First-principles data

* B_Al substitutional defect at the 180° DW on (21-30) in wz-AlN, IDB* with kinks 2.5 u.c. apart, migration step = shift of the existing kinks, q = 0, A_wall = 123 Å² per defect: PBEsol on r2SCAN+rVV10 geometries (remark: not checked against measurements) trapping energy of the defect at the domain wall, positive if attractive 0.200 eV, abs(E_domain 1 − E_domain 2) of the defect 0.000 eV
* Ca in place of Hf paired with a vacancy of O at the 180° domain wall on (010) in polar orthorhombic (Pca21) Hf0.5Zr0.5O2, with the tetragonal pattern reversed and the polar layers in register, which is locally Pbca, cations ordered in planes that alternate along c, charge 0, defect at (0, 0, 0) and (0.25, -0.25, 0.25) of the non-polar parent's cell, 3-fold O site, one defect per 53 Å² of wall: HSE06 on r2SCAN+rVV10 geometries (remark: not checked against measurements) trapping energy of the defect at the domain wall, positive if attractive 0.085 eV, abs(E_domain 1 − E_domain 2) of the defect 0.000 eV
* Be_Ga substitutional defect at the 180° DW on (10-10) in wz-GaN, IDB* boundary (zigzag), defect carrying charge -1, sheet density of one defect per 99 Å²: PBEsol on r2SCAN+rVV10 geometries (remark: not checked against measurements; uncorrected for its images' field, which can attract the wall) trapping energy of the defect at the domain wall, positive if attractive 0.131 eV, abs(E_domain 1 − E_domain 2) of the defect 0.000 eV
* O_N substitutional defect at the 180° DW on (10-10) in wz-AlN, zigzag IDB* model, biaxial basal strain Δa/a = +2%, one defect (q = +1) in each 93 Å² of wall: PBEsol on r2SCAN+rVV10 geometries (remark: not checked against measurements; uncorrected for its images' field, which can attract the wall) trapping energy of the defect at the domain wall, positive if attractive 0.113 eV, abs(E_domain 1 − E_domain 2) of the defect 0.000 eV
* W-for-Hf substitution at the (010)-plane 180° ferroelectric domain wall in o-phase (Pca2_1) HfO2, opposite tetragonal-mode signs in the two domains, no polar-layer offset (locally Pbca), q = +2, defect at nonpolar parent coordinates (0, 0, 0), 53 Å² of DW per defect: HSE06 on r2SCAN+rVV10 geometries (remark: not checked against measurements; uncorrected for its images' field, which can attract the wall) trapping energy of the defect at the domain wall, positive if attractive -0.010 eV, abs(E_domain 1 − E_domain 2) of the defect 0.001 eV
* Sr_Hf–V_O pair at the 180° domain wall lying in the (010) plane of the polar o-phase (Pca2₁) of HfO2, Pbca-like wall with tetragonal mode reversed and polar layers in registry, q = 0, defect pair at (0, 0, 0) and (0.25, -0.25, 0.25) in the nonpolar parent cell, 3-fold coordinated O site, one pair per 53 Å² of wall: r2SCAN on r2SCAN+rVV10 geometries (remark: not checked against measurements) trapping energy of the defect at the domain wall, positive if attractive 0.116 eV, abs(E_domain 1 − E_domain 2) of the defect 0.000 eV
* O vacancy paired with Y replacing Hf at a head-to-tail 90° domain wall parallel to (011) in the ferroelectric o-phase (Pca21) of HfO2, a twin that exchanges b and c, by the operation (a,c,b), charge +1, defect at (0.5, 0, 0.5) and (0.25, -0.25, 0.75) of the non-polar parent's cell, 3-fold O site, one defect per 74 Å² of wall: PBEsol on r2SCAN+rVV10 geometries (remark: not checked against measurements; the periodic cell distorts the wall's potential step; the wall slides freely from some places; uncorrected for its images' field, which can attract the wall) trapping energy of the defect at the domain wall, positive if attractive 0.881 eV
* Al_Hf–V_O pair at the 180° domain wall lying in the (100) plane of the polar o-phase (Pca2₁) of HfO2, wall: tetragonal pattern retained and polar layers in register, charge: +1, defect positions: (0, 0, 0) and (0.25, -0.25, 0.25) in nonpolar parent cell, site: O (CN 3), wall area per complex: 51 Å²: HSE06 on r2SCAN+rVV10 geometries (remark: not checked against measurements; the wall slides freely from some places; the fixed cell favours places midway through a step; uncorrected for its images' field, which can attract the wall) trapping energy of the defect at the domain wall, positive if attractive 0.218 eV
* La_Zr–V_O pair at the 180° domain wall lying in the (100) plane of the polar o-phase (Pca2₁) of ZrO2, with the tetragonal pattern reversed and the polar layers in register, charge +1, defect at (0, 0, 0) and (0.25, -0.25, 0.25) of the non-polar parent's cell, 3-fold O site, one defect per 51 Å² of wall: r2SCAN+rVV10 (remark: not checked against measurements; the wall slides freely from some places; uncorrected for its images' field, which can attract the wall) trapping energy of the defect at the domain wall, positive if attractive 1.356 eV
* C_N substitutional defect at the 180° DW on (21-30) in wz-AlN, IDB* with kinks 2.5 u.c. apart, migration step = shift of the existing kinks, q = -1, A_wall = 82 Å² per defect: r2SCAN+rVV10 (remark: not checked against measurements; uncorrected for its images' field, which can attract the wall) trapping energy of the defect at the domain wall, positive if attractive 0.014 eV, abs(E_domain 1 − E_domain 2) of the defect 0.000 eV
* Sc_Al–O_N pair at the 180° (21-30) domain wall in wurtzite AlN, IDB*-type boundary kinked every 2½ cells, advancing by displacement of its kinks, defect in the +1 charge state occupying (0.333, 0.667, 0) and (-0.333, 0.333, 0) of the non-polar parent structure's cell, 123 Å² of wall per defect: r2SCAN+rVV10 (remark: not checked against measurements; uncorrected for its images' field, which can attract the wall) trapping energy of the defect at the domain wall, positive if attractive 0.209 eV, abs(E_domain 1 − E_domain 2) of the defect 0.000 eV
* N-for-O substitution at the (010)-plane 180° ferroelectric domain wall in o-phase (Pca2_1) HfO2, Pbca-like wall, tetragonal distortion reversed, polar layers in registry, charge state -1, defect at (0.25, 0.25, 0.25) in the nonpolar parent cell, 4-fold coordinated O site, one defect per 53 Å² of wall area: PBEsol on r2SCAN+rVV10 geometries (remark: not checked against measurements; uncorrected for its images' field, which can attract the wall) trapping energy of the defect at the domain wall, positive if attractive 0.008 eV, abs(E_domain 1 − E_domain 2) of the defect 0.000 eV
* Zr in place of Hf at the 180° domain wall on (010) in polar orthorhombic (Pca21) HfO2, with the tetragonal pattern reversed and the polar layers in register, which is locally Pbca, at -2% biaxial strain across the polar axis, charge 0, defect at (0, 0, 0) of the non-polar parent's cell, one defect per 52 Å² of wall: r2SCAN on r2SCAN+rVV10 geometries (remark: not checked against measurements) trapping energy of the defect at the domain wall, positive if attractive 0.002 eV, abs(E_domain 1 − E_domain 2) of the defect 0.000 eV
* substitutional F on the O site at the (101)-oriented head-to-tail 90° domain wall of tetragonal PbTiO3, defect at (0, 0.5, 0.5) in the nonpolar prototype cell, charge +1, areal density on the wall of 1 per 89 Å²: r2SCAN on r2SCAN+rVV10 geometries (remark: not checked against measurements; the periodic cell distorts the wall's potential step; uncorrected for its images' field, which can attract the wall) trapping energy of the defect at the domain wall, positive if attractive 0.035 eV, abs(E_domain 1 − E_domain 2) of the defect 0.010 eV
* Ta_Al substitutional defect at the 180° DW on (10-10) in wz-AlN, IDB* boundary (zigzag), defect carrying charge +2, sheet density of one defect per 93 Å²: PBEsol on r2SCAN+rVV10 geometries (remark: not checked against measurements; uncorrected for its images' field, which can attract the wall) trapping energy of the defect at the domain wall, positive if attractive 0.114 eV, abs(E_domain 1 − E_domain 2) of the defect 0.000 eV
* Mg in place of Hf at the 180° domain wall on (010) in polar orthorhombic (Pca21) Hf0.5Zr0.5O2, with the tetragonal pattern reversed and the polar layers in register, which is locally Pbca, cations ordered in planes that alternate along c, charge -2, defect at (0, 0, 0) of the non-polar parent's cell, one defect per 53 Å² of wall: PBEsol on r2SCAN+rVV10 geometries (remark: not checked against measurements; uncorrected for its images' field, which can attract the wall) trapping energy of the defect at the domain wall, positive if attractive 0.038 eV, abs(E_domain 1 − E_domain 2) of the defect 0.001 eV
* vacancy of O at the 180° domain wall on (11-20) in R3c LiNbO3, Y-wall geometry, charge state +2, defect at (0.875, 0.25, 0.625) in the paraelectric parent's rhombohedral setting, one defect per 82 Å² of wall area: HSE06 on r2SCAN+rVV10 geometries (remark: not checked against measurements; uncorrected for its images' field, which can attract the wall) trapping energy of the defect at the domain wall, positive if attractive 0.146 eV, abs(E_domain 1 − E_domain 2) of the defect 0.002 eV
* (Sc_Al, V_N) defect pair at the 180° domain wall parallel to (10-10) in hexagonal wurtzite AlN, {10-10} inversion domain boundary, IDB* structure, charge state q = +1, defect at (0.333, 0.667, 0) and (0.333, 0.667, 0.5) in fractions of the nonpolar parent cell, defect coverage one per 93 Å²: r2SCAN+rVV10 (remark: not checked against measurements; uncorrected for its images' field, which can attract the wall) trapping energy of the defect at the domain wall, positive if attractive 0.213 eV, abs(E_domain 1 − E_domain 2) of the defect 0.225 eV
* vacant O site at the (100)-oriented 180° domain wall in tetragonal-phase PbTiO3, SrTiO3-clamped a and b axes, net charge +2 on the defect, crystal coordinates (0.5, 0, 0.5) in the non-polar parent cell, defect density on the wall 1 per 65 Å²: r2SCAN on r2SCAN+rVV10 geometries (remark: not checked against measurements; uncorrected for its images' field, which can attract the wall) trapping energy of the defect at the domain wall, positive if attractive 0.237 eV, abs(E_domain 1 − E_domain 2) of the defect 0.001 eV
* K in place of Pb at the head-to-tail 90° domain wall on (101) in tetragonal PbTiO3, charge -1, defect at (0, 0, 0) of the non-polar parent's cell, one defect per 89 Å² of wall: r2SCAN on r2SCAN+rVV10 geometries (remark: not checked against measurements; the periodic cell distorts the wall's potential step; uncorrected for its images' field, which can attract the wall) trapping energy of the defect at the domain wall, positive if attractive 0.084 eV, abs(E_domain 1 − E_domain 2) of the defect 0.001 eV
* La in place of Hf paired with a vacancy of O at the head-to-tail 90° domain wall on (011) in polar orthorhombic (Pca21) HfO2, a twin that exchanges b and c, by the operation (a,c,b), charge +1, defect at (0, 0, 0) and (0.25, -0.25, -0.25) of the non-polar parent's cell, 3-fold O site, one defect per 74 Å² of wall: HSE06 on r2SCAN+rVV10 geometries (remark: not checked against measurements; the periodic cell distorts the wall's potential step; the wall slides freely from some places; uncorrected for its images' field, which can attract the wall) trapping energy of the defect at the domain wall, positive if attractive 0.635 eV
* In_Ga substitutional defect at the 180° DW on (10-10) in wz-GaN, IDB* boundary (zigzag), defect carrying charge 0, sheet density of one defect per 99 Å²: PBEsol on r2SCAN+rVV10 geometries (remark: not checked against measurements) trapping energy of the defect at the domain wall, positive if attractive 0.007 eV, abs(E_domain 1 − E_domain 2) of the defect 0.000 eV
* a vacancy of O at the 180° domain wall on (010) in polar orthorhombic (Pca21) HfO2, with the tetragonal pattern kept and the polar layers in register, charge +2, defect at (0.25, 0.75, 0.25) of the non-polar parent's cell, 3-fold O site, one defect per 53 Å² of wall: HSE06 on r2SCAN+rVV10 geometries (remark: not checked against measurements; the wall slides freely from some places; the wall is held partway through a step, so it depends on the defects' spacing; uncorrected for its images' field, which can attract the wall) trapping energy of the defect at the domain wall, positive if attractive 0.516 eV
* Mg_Al substitutional defect at the 180° DW on (10-10) in wz-AlN, zigzag IDB* model, biaxial basal strain Δa/a = +4%, one defect (q = -1) in each 94 Å² of wall: PBEsol on r2SCAN+rVV10 geometries (remark: not checked against measurements; uncorrected for its images' field, which can attract the wall) trapping energy of the defect at the domain wall, positive if attractive 0.136 eV, abs(E_domain 1 − E_domain 2) of the defect 0.000 eV
* Na-for-Ba substitution at the (100) 180° domain wall of tetragonal BaTiO3, SrTiO3-clamped a and b axes, net charge -1 on the defect, crystal coordinates (0, 0, 0) in the non-polar parent cell, defect density on the wall 1 per 65 Å²: HSE06 on r2SCAN+rVV10 geometries (remark: not checked against measurements; the defect partly reverses its neighbours; uncorrected for its images' field, which can attract the wall) trapping energy of the defect at the domain wall, positive if attractive 0.000 eV, abs(E_domain 1 − E_domain 2) of the defect 0.000 eV
* Ga_Al substitutional defect at the 180° DW on (21-30) in wz-AlN, IDB* with kinks 2.5 u.c. apart, migration step = shift of the existing kinks, q = 0, A_wall = 123 Å² per defect: r2SCAN+rVV10 (remark: not checked against measurements) trapping energy of the defect at the domain wall, positive if attractive 0.002 eV, abs(E_domain 1 − E_domain 2) of the defect 0.000 eV
* Al_Hf–V_O pair at the 180° domain wall lying in the (100) plane of the polar o-phase (Pca2₁) of Hf0.5Zr0.5O2, cation-ordered with planes alternating along c, tetragonal motif reversed, polar layers in registry, wall area per complex 51 Å², charge state +1, constituents at (0, 0, 0) and (-0.25, -0.25, 0.25) in the nonpolar reference structure, 3-fold site on the O sublattice: r2SCAN on r2SCAN+rVV10 geometries (remark: not checked against measurements; the wall slides freely from some places; uncorrected for its images' field, which can attract the wall) trapping energy of the defect at the domain wall, positive if attractive 0.701 eV
* Ta-for-Hf substitution at the (100)-plane 180° ferroelectric domain wall in o-phase (Pca2_1) HfO2, tetragonal order retained and polar layers in registry across the DW, defect charge +1, site (0, 0, 0) of the nonpolar reference cell, 1 defect/51 Å² of DW: PBEsol on r2SCAN+rVV10 geometries (remark: not checked against measurements; the fixed cell favours places midway through a step; uncorrected for its images' field, which can attract the wall) trapping energy of the defect at the domain wall, positive if attractive 0.061 eV
* Na-for-Pb substitution at the (100) 180° domain wall of tetragonal PbTiO3, SrTiO3-clamped a and b axes, net charge -1 on the defect, crystal coordinates (0, 0, 0) in the non-polar parent cell, defect density on the wall 1 per 65 Å²: r2SCAN+rVV10 (remark: not checked against measurements; uncorrected for its images' field, which can attract the wall) trapping energy of the defect at the domain wall, positive if attractive 0.106 eV, abs(E_domain 1 − E_domain 2) of the defect 0.000 eV
* Lu in place of Al at the 180° domain wall on (10-10) in wurtzite AlN, the zigzag inversion boundary IDB*, charge 0, one defect per 93 Å² of wall: r2SCAN on r2SCAN+rVV10 geometries (remark: not checked against measurements) trapping energy of the defect at the domain wall, positive if attractive 0.025 eV, abs(E_domain 1 − E_domain 2) of the defect 0.000 eV
* (Sc_Ga, V_N) defect pair at the 180° domain wall parallel to (21-30) in hexagonal wurtzite GaN, IDB*-type boundary kinked every 2½ cells, advancing by displacement of its kinks, defect in the +1 charge state occupying (0.333, 0.667, 0) and (0.333, 0.667, -0.5) of the non-polar parent structure's cell, 87 Å² of wall per defect: r2SCAN+rVV10 (remark: not checked against measurements; uncorrected for its images' field, which can attract the wall) trapping energy of the defect at the domain wall, positive if attractive 0.428 eV, abs(E_domain 1 − E_domain 2) of the defect 0.056 eV
* nitrogen substituted for oxygen at the 180° domain wall on the (11-20) plane of LiNbO3 (space group R3c), Y-wall geometry, charge state -1, defect at (0.25, 0.625, 0.875) in the paraelectric parent's rhombohedral setting, one defect per 82 Å² of wall area: PBEsol on r2SCAN+rVV10 geometries (remark: not checked against measurements; the two domains differ here, though by symmetry they shouldn't; uncorrected for its images' field, which can attract the wall) trapping energy of the defect at the domain wall, positive if attractive 0.147 eV, abs(E_domain 1 − E_domain 2) of the defect 0.032 eV